Simulation summary

crystal, space group, functional, result
trigonal GaAlHfS5, P-3m1, r2SCAN+rVV10, density-of-states mass of the electrons 1.79 mₑ; electron mass in the lightest direction 0.36 mₑ; electrons' distance to the next band at their edge 0.17 eV; density-of-states mass of the holes 1.04 mₑ; hole mass in the lightest direction 0.36 mₑ; holes' distance to the next band at their edge 0.00 eV
La4Pt3, I-43d, DFT-r2SCAN, Fermi velocity 1.94 10⁵ m/s